SiO2 (C222_1) | SCAN | calculated band gap E_g 6.24 eV; vs observed: SiO2 (phase not stated): band gap 9.0 eV (indirect)